With r2SCAN+rVV10, we obtain for C7H14CuN4S2 (P21) a C44 of 6.4 GPa, a C55 of 7.9 GPa, a C66 of 7.2 GPa, a C15 of -2.5 GPa, a C25 of 0.1 GPa and a C35 of 4.7 GPa.